| crystal | symmetry | case | method | result | measured |
|---|---|---|---|---|---|
| TaTiVN3 | P3 | - | r²SCAN | crystal density 8.637 g/cm^3; ⟨dNN⟩ 2.017 Å; unit-cell edge length a 5.058 Å; unit-cell parameter c 5.585 Å; first-shell ⟨d⟩ at the Ti site 2.063 Å | - |
| rocksalt zirconium(III) nitride | Fm-3m | +3% uniaxial deformation along [111], cell otherwise fixed | HSE06 | calculated Eg 0.00 eV | unstrained ZrN (NaCl type, Fm-3m): band gap 0 eV (a metal, no gap) |